Computed values

amorphous InGaZnO4 with 6.9 OH per nm², band of the Ga-O stretch of OH bonded to Ga (the lower in wavenumber of 2 such; one mode per cell) at the reacting site before the step O-ZrCl3* + H2O → O-ZrCl2(OH)* + HCl (earlier: ZrCl4 binds at O-H and loses Cl as HCl), 1.2 nm² cell
functional: r²SCAN+rVV10
remark: one small patch, and a learned potential made the glass; other bonds also changed, which the equation doesn't show
mean length of the stretching bonds: 1.815 Å
Cartesian force constant between the bond's two atoms (along the bond): 17.2 eV/Å²